DFT results

1. AgMn<sub>2</sub>GaTe<sub>4</sub> (I-42m), cell parameters taken from AgZn<sub>2</sub>GaTe<sub>4</sub>: DFT-PBEsol calculated band gap E<sub>g</sub> 0.00 eV
2. Rb<sub>2</sub>ZnBr<sub>4</sub> (I4/mmm): N12-SX calculated minimum direct band gap 3.779 eV
3. TaV (P4/nmm), 4 + 4 superlattice: DFT-r2SCAN (remark: doubtful) bulk resistivity at room temperature 28.7 μΩ-cm
4. AuAl (P-6m2): DFT-PBEsol lowest optical phonon frequency at Γ (imaginary shown as negative) 188.4 cm-1
5. Ba2SrPbPt2O6 (Cm), +1.6% biaxial strain in the (010) plane, other dimensions held: vdW-DF-cx calculated band gap E<sub>g</sub> 0.22 eV
6. Ni<sub>2</sub>InF<sub>8</sub> (C2/m), cell parameters taken from Pd<sub>2</sub>InF<sub>8</sub>: rVV10 net magnetization 0.27 Bohr magnetons per atom
7. Hf2ZrVN4 (Pmm2): r2SCAN+SOC volume 11.0 Å³/atom
8. RhPt<sub>2</sub>Cd (C2/m): r2SCAN+rVV10+SOC DOS near E<sub>F</sub> (about ±0.4 eV) 0.784 states/eV per atom
9. Pd3CoAg2 (P4/mmm): PBEsol+DMFT largest screened d-shell local moment in the paramagnetic phase 1.892 μB, max. d-shell μ<sub>inst</sub> 1.983 μB
10. Ca<sub>3</sub>Ag<sub>2</sub>Al (Cmmm): DFT-PBEsol DOS near E<sub>F</sub> (about ±0.2 eV) 0.593 states/eV per atom, directionally averaged bare plasma frequency 4.450 eV, product of resistivity and electron mean free path, averaged over directions 15.89 10⁻¹⁶ Ω m²
11. In<sub>4</sub>Bi<sub>3</sub>Sb (P-43m): DFT (LDA) E<sub>mix</sub> (ref. InSb and InBi, both F-43m) 3.496 meV atom⁻¹
12. MgAgAs-type TiPtGe, (001)-plane biaxial strain: +1.6%: PET-OMat-S (machine-learned potential) volume 18.1 Å³/atom
13. Sr<sub>2</sub>SiO<sub>4</sub> (Fddd): r2SCAN+D4 volume 15.0 Å³/atom
14. K<sub>2</sub>PdSe<sub>2</sub> (Cmc2<sub>1</sub>): SevenNet-0 (machine-learned potential) (remark: without LO-TO splitting) highest-frequency Γ mode without LO–TO splitting 191 cm-1
15. Sr2PdCu (R3m), -3% biaxial strain in the (11-20) plane: DFT-HSE06 calculated band gap E<sub>g</sub> 0.00 eV
16. MnSi<sub>2</sub> (P4/mmm): DFT-HSE06 formation enthalpy 0.13 eV/atom
17. YSc5AlN7 (R3m), -3% uniaxial strain along [1-100]: r2SCANh calculated minimum direct band gap 1.827 eV, E(ε) − E(0) 12.34 meV atom⁻¹, uniaxial stress (tension positive) -11.82 GPa
18. ordered Sn<sub>0.5</sub>Ge<sub>0.5</sub> (P-3m1): DFT-r2SCAN volume 29.0 Å³/atom
19. Mg<sub>2</sub>ScTaO<sub>6</sub> (R3), +1.5% biaxial strain parallel to (0001), zero out-of-plane strain: DFT-HSE06 calculated minimum direct band gap 6.205 eV
20. NaAlP<sub>2</sub>S<sub>6</sub> (C2): r2SCAN+D3(BJ) electron effective mass m* 0.61 m_e
21. MgAl<sub>2</sub>Te<sub>4</sub> (P-42m): DFT (LDA) formation enthalpy -0.52 eV/atom
22. Rb<sub>2</sub>TeS<sub>2</sub> (Cmc2<sub>1</sub>), (001)-plane biaxial strain: +3%: DFT-PBEsol calculated band gap E<sub>g</sub> 0.98 eV
23. TaW<sub>4</sub> (I4/m): DFT-HSE06 volume 16.2 Å³/atom
24. Rb<sub>2</sub>K<sub>2</sub>CdSb<sub>2</sub> (R-3m): PET-OMat-S (machine-learned potential) (remark: without LO-TO splitting) highest-frequency Γ mode without LO–TO splitting 203 cm-1